Simulation summary

alpha-Fe, (001) surface plane, 7.1-Å-thick slab; PBEsol; electronic density of states near the Fermi level (within about 0.2 eV) 1.096 states/eV per atom; spin polarization P close to the Fermi level -47.35 %; maximum atom-resolved spin moment 2.953 μB
tetragonal Ni₂S₂Tl (I4/mmm, tetragonal); LDA; electronic density of states near the Fermi level (within about 0.2 eV) 0.861 states/eV per atom
TiGaSb (Fdd2), (100) surface, 3.9 Å film; rev-vdW-DF2; electronic density of states near the Fermi level (within about 0.2 eV) 0.657 states/eV per atom
C49-Si₂Ti; rVV10; electronic density of states near the Fermi level (within about 0.2 eV) 0.266 states/eV per atom